Computed values

tetragonal In5P3Sb2 (I-4m2); DFT-PBEsol; a 4.336 Å; c 30.67 Å; density ρ 5.244 g/cm3; average nearest-neighbor distance 2.621 Å
orthorhombic GaAlN2 (Pmn2_1); DFT-PBE; a 3.172 Å; b 5.495 Å; c 5.136 Å; density ρ 4.627 g/cm3; average nearest-neighbor distance 1.915 Å; distance from aluminum to the closest atom in its first coordination shell 1.895 Å